DFT results

| compound | space group | functional | ΔE_f [eV atom⁻¹] |
|---|---|---|---|
| Zn2Cd2SeS3 | P1 | r2SCAN meta-GGA | -0.79 |
| monoclinic K2HSI | P21/m | GGA-PBEsol | -1.13 |
| tetragonal Ag4Sn | I4/m | HSE06 hybrid DFT | -0.02 |
| rhombohedral Cd2Ga2O5 | R3m | r2SCAN meta-GGA | -1.55 |